Calculated properties

Cu$_{7}$Ag [P-1] by DFT-r2SCAN (remark: metallic, and in good metals electrons carry most of the heat) -> B/G 3.10, v$_{l}$ 4.81 km s⁻¹, transverse elastic wave velocity v$_{t}$ 2.28 km s⁻¹, v$_{m}$ 2.57 km s⁻¹, Debye temperature θ$_{D}$ 332 K, minimum lattice thermal conductivity κ$_{min}$ 0.98 W/m·K
Zr$_{5}$TaRu$_{4}$ [P4/mmm] by DFT-r2SCAN -> unscreened Drude plasma frequency ħω_p 4.39 eV, smallest principal Drude plasma energy ħω_p 3.33 eV, lowest volume plasmon energy E$_{p}$ 12.64 eV, α$_{s}$ (opaque sample) 42 %, visible light transmittance of a 10 nm film 21 %, hyperbolic bandwidth 0.00 eV